According to r2SCAN with HSE06 band edges, Bi at the Zn position in IGZO [#160] (remark: such peaks were too low in GaN) has an emission peak if radiative (electron capture at charge +2) of 1.23 eV.

According to r2SCAN with HSE06 band edges, C at the O position in cubic strontium titanium trioxide (remark: such peaks were too low in GaN) has an emission peak if radiative (hole capture at charge -2) of 1.56 eV.

At the r2SCAN with HSE06 band edges + a polaron self-interaction correction level, In on Si's site in Si2CN4 [Aea2] (remark: such peaks were too low in GaN; this method missed its lab check on levels) shows an emission peak if radiative (electron capture at charge 0) of 3.82 eV.

At the r2SCAN with HSE06 band edges level, Ta at the Hf position in hafnium zirconate [#2] (ordered alloy) (remark: such peaks were too low in GaN; this method missed its lab check on levels) shows an emission peak if radiative (hole capture at charge 0) of 3.76 eV.

According to r2SCAN with HSE06 band edges, Si at the F position in rutile magnesium difluoride (remark: an unsure finite-size correction; such peaks were too low in GaN) has an emission peak if radiative (hole capture at charge +2) of 2.51 eV.

At the r2SCAN with HSE06 band edges level, a N interstitial defect in cubic aluminium arsenide (remark: a lower state may be missing; such peaks were too low in GaN) shows an emission peak if radiative (hole capture at charge -1) of 0.77 eV.

At the r2SCAN with HSE06 band edges + a polaron self-interaction correction level, Na at the Al position in Al7InN8 [#8] (ordered alloy, Wyckoff position 2a, coordinated by 4 N at an average distance of 1.91 Å) (remark: such peaks were too low in GaN) shows an emission peak if radiative (electron capture at charge -1) of 1.88 eV.

At the r2SCAN with HSE06 band edges level, a Mo interstitial defect in tetragonal barium metatitanate [#99] (remark: the perfect host is probably unstable at 0 K; a lower state may be missing; an unsure finite-size correction; such peaks were too low in GaN) shows an emission peak if radiative (electron capture at charge +6) of 0.77 eV.

At the r2SCAN+rVV10 with HSE06 band edges level, B on Mo's site in 3R-MoS2 [R3m] (remark: such peaks were too low in GaN; this method missed its lab check on levels) shows an emission peak if radiative (electron capture at charge 0) of 0.99 eV.

At the r2SCAN+rVV10 with HSE06 band edges level, interstitial C in 2H-WS2 [P63/mmc] (remark: a lower state may be missing; such peaks were too low in GaN) shows an emission peak if radiative (electron capture at charge 0) of 0.43 eV.

At the r2SCAN with HSE06 band edges level, Ti at the Al position in Al7GaN8 [#8] (ordered compound, not a random alloy, Wyckoff site 4b, 4 × N at d_avg = 1.89 Å) (remark: such peaks were too low in GaN; this method missed its lab check on levels) shows an emission peak if radiative (hole capture at charge 0) of 3.05 eV.

According to r2SCAN with HSE06 band edges, vanadium at the Si position in GeSi3 [#115] (ordered alloy, Wyckoff 2g, site coordination 2 Si + 2 Ge, d_avg = 2.38 Å) (remark: such peaks were too low in GaN; this method missed its lab check on levels) has an emission peak if radiative (electron capture at charge 0) of 0.66 eV.

At the r2SCAN with HSE06 band edges level, a C interstitial defect in lead zirconate titanate 50/50 [#160] (remark: a lower state may be missing; such peaks were too low in GaN) shows an emission peak if radiative (hole capture at charge -2) of 1.76 eV.

According to r2SCAN with HSE06 band edges, a Ti interstitial defect in α-gallium sesquioxide [#167] (remark: a lower state may be missing; the guest may have taken a host atom's site; an unsure finite-size correction; a charge may not be stable; such peaks were too low in GaN) has an emission peak if radiative (hole capture at charge +3) of 1.86 eV.

According to r2SCAN with HSE06 band edges, Mo at the B position in cubic boron monoarsenide (remark: such peaks were too low in GaN) has an emission peak if radiative (electron capture at charge +1) of 1.06 eV.

At the r2SCAN with HSE06 band edges level, Mo on Si's site in Si2ON2 [Cmc21] (remark: such peaks were too low in GaN) shows an emission peak if radiative (electron capture at charge +1) of 3.26 eV.

According to r2SCAN with HSE06 band edges, Co at the Al position in Al7N8Sc [#8] (ordered alloy, Wyckoff position 2a, coordinated by 4 N at an average distance of 1.91 Å) (remark: such peaks were too low in GaN; this method missed its lab check on levels) has an emission peak if radiative (electron capture at charge 0) of 2.30 eV.

At the r2SCAN with HSE06 band edges level, H at the As position in CuAu-ordered AlAs2Ga [#115] (ordered alloy) (remark: such peaks were too low in GaN) shows an emission peak if radiative (electron capture at charge +2) of 0.67 eV.

At the r2SCAN+rVV10 with HSE06 band edges level, Nb at the Ge position in rhombohedral germanium(II) telluride (remark: a charge may not be stable; such peaks were too low in GaN; this method missed its lab check on levels) shows an emission peak if radiative (electron capture at charge +1) of 0.40 eV.

At the r2SCAN with HSE06 band edges level, Re at the Zr position in polar orthorhombic zirconium(IV) oxide (remark: such peaks were too low in GaN) shows an emission peak if radiative (hole capture at charge 0) of 1.94 eV.

According to r2SCAN with HSE06 band edges, a Co interstitial defect in monoclinic hafnium(IV) oxide (remark: a lower state may be missing; such peaks were too low in GaN) has an emission peak if radiative (hole capture at charge +1) of 1.85 eV.

At the r2SCAN with HSE06 band edges + a polaron self-interaction correction level, a Zn interstitial defect in ferroelectric lithium metaniobate [#161] (remark: a lower state may be missing; the guest may have taken a host atom's site; such peaks were too low in GaN) shows an emission peak if radiative (hole capture at charge +1) of 3.83 eV.

According to r2SCAN with HSE06 band edges + a polaron self-interaction correction, Sr at the Al position in w-aluminium nitride (remark: such peaks were too low in GaN; this method missed its lab check on levels) has an emission peak if radiative (electron capture at charge 0) of 3.15 eV.

At the r2SCAN with HSE06 band edges level, interstitial Ag in bixbyite In2O3 [Ia-3] (remark: a lower state may be missing; such peaks were too low in GaN) shows an emission peak if radiative (electron capture at charge +2) of 1.06 eV.

According to r2SCAN with HSE06 band edges, Be at the Si position in alpha-trisilicon tetranitride [#159] (at the 6c position, 4 × N at ⟨d⟩ = 1.73 Å) (remark: such peaks were too low in GaN) has an emission peak if radiative (electron capture at charge -1) of 3.62 eV.

According to r2SCAN with HSE06 band edges, a N interstitial defect in zinc-blende ZnSe [#216] (remark: a lower state may be missing; such peaks were too low in GaN) has an emission peak if radiative (electron capture at charge +1) of 1.30 eV.

According to r2SCAN+rVV10 with HSE06 band edges, interstitial Si in AlSb [F-43m] (remark: a lower state may be missing; such peaks were too low in GaN) has an emission peak if radiative (electron capture at charge +2) of 0.78 eV.

According to r2SCAN with HSE06 band edges + a polaron self-interaction correction, B at the Si position in zircon-type hafnium(IV) silicate (remark: a charge may not be stable; such peaks were too low in GaN; this method missed its lab check on levels) has an emission peak if radiative (electron capture at charge 0) of 4.42 eV.

At the r2SCAN with HSE06 band edges level, Cu at the Ta position in orthorhombic tritantalum pentanitride (site 8f (6 × N, mean bond length 2.09 Å)) (remark: such peaks were too low in GaN; this method missed its lab check on levels) shows an emission peak if radiative (hole capture at charge +1) of 0.70 eV.

According to r2SCAN with HSE06 band edges, interstitial W in ZrSiO4 [I41/amd] (remark: a lower state may be missing; an unsure finite-size correction; such peaks were too low in GaN) has an emission peak if radiative (electron capture at charge +5) of 2.77 eV.

At the r2SCAN with HSE06 band edges + a polaron self-interaction correction level, a Fe interstitial defect in β-carborundum (remark: a lower state may be missing; a charge may not be stable; such peaks were too low in GaN) shows an emission peak if radiative (hole capture at charge +1) of 1.15 eV.

According to r2SCAN with HSE06 band edges, a Ti interstitial defect in hexagonal gallium mononitride (remark: a lower state may be missing; an unsure finite-size correction; such peaks were too low in GaN) has an emission peak if radiative (hole capture at charge +2) of 1.07 eV.